alpha-quartz SiO2 [P3221], S on O's site, net spin 0 μB at charge +2 and 1 μB at charge +1
functional: HSE06
remark: it has rearranged away from the named sites; the same atoms are lower as another defect; one vibration describes it poorly; from an extrapolated curve; such values missed their lab check
Huang Rhys factor (charge +2, from the geometry of charge +1): 42

beta-Si3N4 [P63/m], Ge on Si's site next to a vacancy of N, on the N site with 3 Si neighbours at a mean 1.73 Å, net spin 0 μB at charge +3 and 1 μB at charge +2
functional: r²SCAN
remark: one charge is never the lowest (negative U); one vibration describes it poorly; one charge would lose its carrier to a band; from an extrapolated curve; such values missed their lab check
Huang Rhys factor (charge +3, from the geometry of charge +2): 71